Calculations on an Os$_\text{Al}$ center in sapphire (Al$_2$O$_3$) (total magnetization (μB): 2 for q = +3, 3 for q = +2) with DD-r²SCAN (remark: such values missed their lab check) yield an emission FWHM at 0 K for electron capture in charge state +3 of 0.76 eV. Calculations on Ge$_\text{Si}$–V$_\text{N}$ in β-Si$_3$N$_4$ (N sublattice position coordinated by 3 Si atoms, mean separation 1.74 Å, total spin magnetization 1 μB (charge state -2), 0 μB (charge state -3), metastable state of the -3 defect) with DD-r²SCAN (remark: such values missed their lab check) yield an emission linewidth at 0 K for hole capture by the -3 charge state of 0.57 eV. Calculations on an O$_\text{i}$ center in m-HfO$_2$ (total magnetization (μB): 1 for q = -1, 0 for q = -2) with DD-r²SCAN (remark: one charge is never the lowest (negative U); such values missed their lab check) yield an emission FWHM at 0 K for electron capture in charge state -1 of 0.63 eV. With DFT-r2SCAN, we obtain for interstitial Pt in α-quartz SiO2 (space group P3221) (net spin 1 μB at charge -1 and 0 μB at charge -2, in a metastable form at charge -1) (remark: one charge is never the lowest (negative U); such values missed their lab check) an emission FWHM at 0 K for electron capture in charge state -1 of 0.53 eV and an emission linewidth at 0 K for hole capture by the -2 charge state of 0.50 eV.